Calculated properties

PBEsol gives a neutral Si vacancy defect in Co<sub>9</sub>ThSi<sub>2</sub> (space group No. 141) (24-atom supercell, referenced to the pure elements) an E<sub>form</sub> of 3.79 eV. PBEsol gives Gd2S3-type Sc<sub>2</sub>O<sub>3</sub> (space group No. 62) a bulk modulus K of 186 GPa. In experiments on Sc2O3 (Ia-3), the bulk modulus is 154 GPa. HISS gives a PtLi<sub>2</sub>F<sub>6</sub>(100) slab (space group No. 136) (4.6 Å thick) an IP of 10.13 eV. r2SCAN+D3(BJ) gives a neutral Bi vacancy in SrBi2Al2O7 (space group R32) (48-atom cell, from the pure elements) an E<sub>form</sub> of 7.80 eV. PBEsol predicts that HfCoFeSi<sub>2</sub> (space group No. 119) has a lowest zone-centre optic mode frequency (negative when imaginary) of 130.6 1/cm. SCAN+rVV10 predicts that a substitutional Ag impurity at the Ta site in A15 SnTa<sub>3</sub> (1 out of 24) has an average DOS within approximately ±0.4 eV of the Fermi level of 0.776 states/eV per atom. PBEsol gives Ba<sub>2</sub>Sb<sub>2</sub>As<sub>3</sub>P (space group No. 1) an atomic volume of 28.1 Å^3/atom. PET-OMat-S (machine-learned potential) predicts that a neutral As vacancy defect (next to 3 Al and 1 Ga) in Al<sub>2</sub>GaAs<sub>3</sub> (space group No. 36) (72-atom supercell, referenced to the pure elements) has an E<sub>form</sub> of 3.48 eV.